Computed values

Calculations on I-42d AgInTe2(001) on F-43m InSb(100), fit 2 with r2SCAN+rVV10 (remark: not checked against measurements) yield a VBO (AgInTe2 − InSb) of -0.04 eV. With r2SCAN+rVV10 with HSE06 band edges, we obtain for the cubic PbS(100)/cubic SiC2N4(100) heterointerface a VBO (PbS − SiC2N4) of 3.24 eV and a CBO (PbS − SiC2N4) of -2.02 eV. Calculations on Cmc21 SrBi2Ta2O9(100) on Pm-3m Rb3AuO(100) with r2SCAN+rVV10 with HSE06 band edges yield a VBO (SrBi2Ta2O9 − Rb3AuO) of -1.03 eV and a CBO (SrBi2Ta2O9 − Rb3AuO) of 1.76 eV. With HSE06, we obtain for the tetragonal CdGeAs2(101)/tetragonal AgAlSe2(101) heterointerface, lattice match 2 (remark: this method missed its lab check) a VBO (CdGeAs2 − AgAlSe2) of 0.68 eV. Calculations on the cubic InAs(100)/tetragonal ZnSnAs2(100) heterointerface, lattice match 3 with r2SCAN+rVV10 (remark: not checked against measurements) yield a VBO (InAs − ZnSnAs2) of -0.15 eV and a CBO (InAs − ZnSnAs2) of -0.39 eV. With r2SCAN+rVV10 with HSE06 band edges, we obtain for the hexagonal GaN(0001)A/hexagonal WS2(0001) heterointerface a VBO (GaN − WS2) of -0.32 eV and a CBO (GaN − WS2) of 1.38 eV. Calculations on R3m BaTiO3(11-20) on I-42d ZnCN2(110) with r2SCAN+rVV10 with HSE06 band edges yield a VBO (BaTiO3 − ZnCN2) of -1.28 eV and a CBO (BaTiO3 − ZnCN2) of -2.54 eV. Calculations on the cubic PbTe(110)/tetragonal Cu2S(100) heterointerface with r2SCAN+rVV10 with HSE06 band edges (remark: this method missed its lab check) yield a VBO (PbTe − Cu2S) of 0.26 eV and a CBO (PbTe − Cu2S) of -0.85 eV. Calculations on the rhombohedral Bi2Te2Se(0001)/orthorhombic Bi2O2S(110) heterointerface with r2SCAN+rVV10 with HSE06 band edges (remark: this method missed its lab check) yield a VBO (Bi2Te2Se − Bi2O2S) of -0.26 eV and a CBO (Bi2Te2Se − Bi2O2S) of -1.24 eV. With r2SCAN+rVV10, we obtain for I-42d ZnGeAs2(100) on I-42d ZnSnAs2(100), fit 3 (remark: not checked against measurements) a VBO (ZnGeAs2 − ZnSnAs2) of -0.02 eV and a CBO (ZnGeAs2 − ZnSnAs2) of 0.30 eV. With r2SCAN+rVV10 with HSE06 band edges, we obtain for the CdSb-type ZnAs(010)/fluorite CaF2(110) heterointerface a VBO (ZnAs − CaF2) of 5.43 eV and a CBO (ZnAs − CaF2) of -3.16 eV. Calculations on the fluorite ThO2(110)/tetragonal AlInAs2(001) [zincblende (100)] heterointerface with r2SCAN+rVV10 with HSE06 band edges (remark: this method missed its lab check) yield a VBO (ThO2 − AlInAs2) of -3.95 eV and a CBO (ThO2 − AlInAs2) of 0.68 eV.